{"compound": "PdPt₂Sb₂", "space_group": "R3̄m", "method": "Eliashberg theory (on r2SCAN's linear response, with PBEsol's spin-orbit correction)", "λ⟨ω²⟩ (r2SCAN, with any SOC correction) [meV²]": 60, "logarithmic average phonon frequency ω_log in r2SCAN, including any spin-orbit correction [meV]": 8.2}
{"compound": "Rh3Zn4", "space_group": "R-3", "method": "r2SCAN meta-GGA", "λ⟨ω²⟩ (r2SCAN, with any SOC correction) [meV²]": 49, "ωln [meV]": 14.0}
{"compound": "Ta4AlC2", "space_group": "Cmcm", "method": "Eliashberg theory (on r2SCAN's linear response, with PBEsol's spin-orbit correction)", "λ⟨ω²⟩ (r2SCAN, with any SOC correction) [meV²]": 482, "logarithmic average phonon frequency ω_log in r2SCAN, including any spin-orbit correction [meV]": 19.1}
{"compound": "Ba₃ZnIn", "space_group": "Cmcm", "method": "r2SCAN meta-GGA", "λ⟨ω²⟩ (r2SCAN, with any SOC correction) [meV²]": 20, "ωln [meV]": 6.37}
{"compound": "Rh₅Pt₂", "space_group": "I4/mmm", "method": "Eliashberg theory (on r2SCAN's linear response, with PBEsol's spin-orbit correction)", "λ⟨ω²⟩ (r2SCAN, with any SOC correction) [meV²]": 168, "logarithmic average phonon frequency ω_log in r2SCAN, including any spin-orbit correction [meV]": 18.0}
{"compound": "TiZn₂Al", "space_group": "P4/mmm", "method": "r2SCAN meta-GGA", "λ⟨ω²⟩ (r2SCAN, with any SOC correction) [meV²]": 116, "ωln [meV]": 22.7}
{"compound": "ScZrRu2", "space_group": "Fm-3m", "method": "r2SCAN meta-GGA", "λ⟨ω²⟩ (r2SCAN, with any SOC correction) [meV²]": 67, "ωln [meV]": 18.8}
{"compound": "Ba2RhCu", "space_group": "P63/mmc", "method": "r2SCAN meta-GGA", "λ⟨ω²⟩ (r2SCAN, with any SOC correction) [meV²]": 11, "logarithmic average phonon frequency ω_log in r2SCAN, including any spin-orbit correction [meV]": 8.3}
{"compound": "Sc₄ZrN₄", "space_group": "I4/m", "method": "r2SCAN meta-GGA", "λ⟨ω²⟩ (r2SCAN, with any SOC correction) [meV²]": 588, "logarithmic average phonon frequency ω_log in r2SCAN, including any spin-orbit correction [meV]": 39.1}
{"compound": "β-ZrSi", "space_group": "Cmcm", "method": "r2SCAN meta-GGA", "λ⟨ω²⟩ (r2SCAN, with any SOC correction) [meV²]": 154, "logarithmic average phonon frequency ω_log in r2SCAN, including any spin-orbit correction [meV]": 25.3}
{"compound": "Hf₂ZrSi₂", "space_group": "P4/mbm", "method": "Eliashberg theory (on r2SCAN's linear response, with PBEsol's spin-orbit correction)", "λ⟨ω²⟩ (r2SCAN, with any SOC correction) [meV²]": 252, "ωln [meV]": 19.4}
{"compound": "YSnGe", "space_group": "Cmcm", "method": "Eliashberg theory (on r2SCAN's linear response, with PBEsol's spin-orbit correction)", "λ⟨ω²⟩ (r2SCAN, with any SOC correction) [meV²]": 108, "logarithmic average phonon frequency ω_log in r2SCAN, including any spin-orbit correction [meV]": 12.8}